Computed values

- O vacancy with added F near the interface of SiO2 on the polar faces of 4H-SiC, 0.9 Å into the amorphous SiO2 from interface 1, the Si face, (0001), of 4H-SiC against SiO2: DFT (r2SCAN) (remark: one site in one model; shallow levels aren't counted; the passivant doesn't stay bonded at the defect) most stable defect charge state at the valence-band edge of 4H-SiC 1 e, equilibrium charge state at EF = EC in 4H-SiC -1 e